compound & symmetry & theory & remark & result \\
\hline
Ta$_{3}$Ru & Immm & r2SCAN & - & plasma frequency 5.27 eV; rms Fermi velocity 6.32 ×10⁵ m/s; resistivity times mean free path 12.1 ×10⁻¹⁶ Ω m²; lowest plasma frequency 4.71 eV; highest plasma frequency 5.57 eV; resistivity times mean free path along best axis 10.1 ×10⁻¹⁶ Ω m² \\
CuZn6Ga2 & Immm & r2SCAN & - & permittivity at 633 nm (ε1) -15; permittivity at 633 nm (ε2) 13 \\
LiAl(CN$_{2}$)$_{2}$ & Pbcn & r2SCAN shifted to the HSE06 gap & - & refractive index at 589 nm (along a) 2.45; refractive index at 589 nm (along b) 1.69; refractive index at 589 nm (along c) 1.68 \\
CsNiIrF$_{6}$ & Imma & r2SCAN+U & - & electrons per atom (filled shells, F 2p) 5.6; band centre from the valence band top (filled shells, F 2p) -5.11 eV \\
BaSc$_{2}$Ni$_{9}$ & R$\bar{3}$m & r2SCAN & - & mean Bader basin volume (Ba) 20.2 Å³; mean Bader basin volume (Sc) 10.8 Å³; mean Bader basin volume (Ni) 13.9 Å³ \\
KNpS3 & Pm-3m & r2SCAN+rVV10 & - & colour CIELAB (L*) 56; colour CIELAB (a*) 5; colour CIELAB (b*) -4; colour CIELAB (C*) 6 \\
Ca$_{2}$Sb$_{2}$O$_{2}$Se$_{3}$ & C2/m & r2SCAN & elastically unstable & density 4.96 g/cm³ \\
MgIn$_{6}$Ga$_{2}$ & Immm & r2SCAN & - & reflectance (450 nm) 85 %; reflectance (550 nm) 85 %; reflectance (633 nm) 86 %; reflectance (650 nm) 87 % \\